Computed values

| Crystal | System | Theory | Remark | ΔE$_{diss}$(0 K) [eV] |
|---|---|---|---|---|
| gas-phase dissociation n-Si4H10 → SiH3SiH2SiH2 + SiH3 | parent molecule: tetrasilane | ωB97M-V//ωB97X-D3(BJ) | not checked against measurements | 3.21 |
| gas-phase dissociation MoCl4(OiPr) → MoCl4 + OiPr | - | r2SCAN-D4//ωB97X-D3(BJ) | not checked against measurements | 2.47 |
| vapor-phase elimination of atomic F from VO$_2$F to give VO$_2$ | - | ωB97M-V//ωB97X-D3(BJ) | not checked against measurements; unsure, as CCSD(T) disagrees | 5.52 |
| the gas-phase dissociation InF(NH2)2 → In(NH2)2 + F | - | CCSD(T)//ωB97X-D3(BJ) | not checked against measurements | 4.95 |
| gas-phase dissociation AlMe3(AsH3) → AlMe2(AsH3) + CH3 | - | r2SCAN-D4//ωB97X-D3(BJ) | not checked against measurements | 3.22 |
| gas-phase dissociation GeMe(vinyl) → Ge(vinyl) + CH3 | - | CCSD(T)//ωB97X-D3(BJ) | not checked against measurements | 2.78 |
| gas-phase dissociation HfMeF → HfMe + F | - | CCSD(T)//ωB97X-D3(BJ) | not checked against measurements; the spin-orbit correction may lower a closed shell slightly too much | 6.90 |
| the gas-phase dissociation Mn(MeCp) → Mn + MeCp | - | ωB97M-V//ωB97X-D3(BJ) | not checked against measurements; unsure, as CCSD(T) disagrees | 2.07 |